With HSE06, we obtain for substitutional vanadium on the manganese site in TaMn4Rh (F-43m) (on 1 of 16 sublattice sites) (remark: doubtful: the cells may differ in a second way, such as a distortion that only some of them made, so their differences needn't come from the stated change) a substitution energy of -2.81 eV.
Calculations on CaMgYZn (F-43m) with PBEsol yield an energy of formation of -0.13 eV per atom.
Calculations on the (001) surface of Ti4Pd4Zn (I4/mmm) (7.6 Å film) with r2SCAN yield a surface energy of 1.91 J/m².
With HSE06, we obtain for the (001) face of Mg8PdAu2 (Immm) (film 6.2 angstroms in thickness) (remark: doubtful) a density of states within about 0.2 eV of the Fermi level of 0.321 states/eV per atom.